Within DFT-r2SCAN, trigonal RePtS3Se (P3m1) is found to have a N(E) within ~0.2 eV of EF of 0.418 states/eV per atom, a spin polarization around the Fermi energy of 82.88 % and a highest spin magnetic moment among all atomic sites of 0.729 μ_B.
Within SevenNet-l3i5 (machine-learned potential), tetragonal ScPb2TaO6 (P4/mcc) is found to have a formation energy from the elements of -2.3 eV atom⁻¹.
Within r2SCAN+rVV10, trigonal Li2ReCl6 (P-31m) (same cell size and shape as Li2ReBr6) is found to have a total magnetic moment per atom of 0.3 μ_B/atom.
Within r2SCAN-L, TaPt7 (C2/m) (remark: doubtful: it includes the strain energy of another functional's geometry) is found to have a formation energy from the elements of -0.4 eV atom⁻¹.
Within DFT-r2SCAN, V8Ir (I4/mmm) is found to have a formation energy from the elements of -0.3 eV atom⁻¹.
BaAg2P2 (I4/mmm) was studied in PET-OMat-S (machine-learned potential) (remark: without LO-TO splitting), where its highest-frequency Γ mode without LO–TO splitting equals 327 cm-1.
Within DFT-HSE06, tetragonal Fe7AlN2 (P4/mmm) is found to have a total magnetic moment per atom of 1.8 μ_B/atom.
Ti5Al6 (Cmmm) was studied in MACE-MPA-0 (machine-learned potential), where its mean atomic volume equals 16 Å³ per atom.
Within DFT-PBEsol, monoclinic Ni3AuZn (C2/c) is found to have a N(E) within ~0.2 eV of EF of 1.225 states/eV per atom.
tetragonal Pd6NiAl (P4/mmm) was studied in PET-OMat-S (machine-learned potential), where its formation energy from the elements equals -0.3 eV atom⁻¹.
Within DFT-PBEsol, tetragonal Fe6PtPdAg2 (P4mm) (same cell size and shape as Fe6PtPdNi2) is found to have a N(E) within ~0.2 eV of EF of 0.910 states/eV per atom and a highest spin magnetic moment among all atomic sites of 2.787 μ_B.
Within mBEEF, La5Cd2Sn (I4/mcm) (-2.4% biaxial strain in the (001) plane) is found to have a N(E) within ~0.4 eV of EF of 1.261 states/eV per atom.